With SCAN, we obtain for cubic In₃Y [Pm3̄m, cubic] (using the YTl₃ cell parameters) (remark: doubtful) an average electron speed at the Fermi level of 7.281 10⁵ m/s.

Calculations on rhombohedral CoPtOSe [R3m, rhombohedral] (uniaxial strain ε = +0.75% along [11̄00]) with r2SCAN yield an average electron speed at the Fermi level of 4.271 10⁵ m/s.